Simulation summary

| crystal | symmetry | system | functional | remark | enthalpy of formation [eV/atom] | experiment |
|---|---|---|---|---|---|---|
| Ag<sub>2</sub>CeAs<sub>2</sub> | P-3m1 | - | PET-OMat-S (machine-learned potential) | - | -0.61 | - |
| Ni<sub>4</sub>TiSiO<sub>8</sub> | F-43m | - | r2SCAN+rVV10 | - | -2.07 | - |
| technetium dioxide (TcO<sub>2</sub>) | P2<sub>1</sub>/c | - | revPBE | - | -1.35 | formation enthalpy = -433.3 kJ/mol (298 K) |
| Zn3SiGe2S9 | - | sheet | PET-OMAD-S (machine-learned potential) | - | -0.42 | - |
| ordered Sn<sub>0.5</sub>Ge<sub>0.5</sub>S<sub>0.5</sub>Se<sub>1.5</sub> | Pm | - | r2SCAN+D3(BJ) | - | -0.31 | - |
| boron nitride (BN) | P-6m2 | - | PET-OMat-S (machine-learned potential) | doubtful: it includes the strain energy of another functional's geometry | -1.32 | BN (hexagonal, P63/mmc): formation enthalpy = -254.4 kJ/mol (298 K) |
| brannerite-type CdV2O6 | C2/m | - | optB88-vdW | - | -2.53 | - |
| NbWS3Se | P3m1 | - | DFT (LDA) | doubtful: it includes the strain energy of another functional's geometry | -1.02 | - |